the gas-phase dissociation AlMe2(SiH3) → AlMe(SiH3) + CH3 | PBE0-D3(BJ)//ωB97X-D3(BJ) (remark: not checked against measurements) | ΔE_diss(0 K): 3.30 eV
gas-phase dissociation Mo(PhEt)(CO) → Mo(PhEt) + CO, PhEt: ethylbenzene | PBE0-D3(BJ)//ωB97X-D3(BJ) (remark: not checked against measurements) | ΔE_diss(0 K): 2.22 eV
the gas-phase dissociation InH2I → InH2 + I | B2GP-PLYP-D3(BJ)//ωB97X-D3(BJ) (remark: not checked against measurements) | ΔE_diss(0 K): 3.11 eV
dissociation of BF₃(OH₂) into BF₂(OH₂) and F in the gas phase | CCSD(T)//ωB97X-D3(BJ) (remark: not checked against measurements) | ΔE_diss(0 K): 7.43 eV
the gas-phase dissociation GeMe3(OAc) → GeMe2(OAc) + CH3 | B2GP-PLYP-D3(BJ)//ωB97X-D3(BJ) (remark: not checked against measurements) | ΔE_diss(0 K): 3.45 eV
gas-phase dissociation HfCl3(StBu) → HfCl3 + StBu | ωB97M-V//ωB97X-D3(BJ) (remark: not checked against measurements) | ΔE_diss(0 K): 3.96 eV
gas-phase dissociation ZnEtCl → ZnCl + C2H5 | CCSD(T)//ωB97X-D3(BJ) (remark: not checked against measurements) | ΔE_diss(0 K): 3.10 eV
dissociation of InH₃(C₂H₄) into InH₂(C₂H₄) and H in the gas phase | B2GP-PLYP-D3(BJ)//ωB97X-D3(BJ) (remark: not checked against measurements) | ΔE_diss(0 K): 2.92 eV
dissociation of TiCl₃(NH₃) into TiCl₂(NH₃) and Cl in the gas phase | r2SCAN-D4//ωB97X-D3(BJ) (remark: not checked against measurements) | ΔE_diss(0 K): 4.60 eV
the gas-phase dissociation SOBr2 → SBr2 + O | CCSD(T)//ωB97X-D3(BJ) (remark: not checked against measurements) | ΔE_diss(0 K): 4.13 eV
gas-phase dissociation BH2(SiMe3) → BH2 + SiMe3 | CCSD(T)//ωB97X-D3(BJ) (remark: not checked against measurements) | ΔE_diss(0 K): 3.72 eV
gas-phase dissociation TMDSO → CH3SiHOSiH(CH3)2 + CH3, parent molecule: 1,1,3,3-tetramethyldisiloxane | CCSD(T)//ωB97X-D3(BJ) (remark: not checked against measurements) | ΔE_diss(0 K): 3.97 eV
gas-phase dissociation SbMe2(NCO) → SbMe(NCO) + CH3 | B2GP-PLYP-D3(BJ)//ωB97X-D3(BJ) (remark: not checked against measurements) | ΔE_diss(0 K): 2.47 eV
dissociation of SeO₂ into SeO and O in the gas phase | CCSD(T)//ωB97X-D3(BJ) (remark: not checked against measurements) | ΔE_diss(0 K): 4.22 eV
gas-phase dissociation Mg(OEt) → Mg + OEt | B2GP-PLYP-D3(BJ)//ωB97X-D3(BJ) (remark: not checked against measurements; a structure keeps a stray imaginary mode) | ΔE_diss(0 K): 2.54 eV
the gas-phase dissociation Mo(CO)4(SMe2) → Mo(CO)3(SMe2) + CO | B2GP-PLYP-D3(BJ)//ωB97X-D3(BJ) (remark: not checked against measurements) | ΔE_diss(0 K): 1.72 eV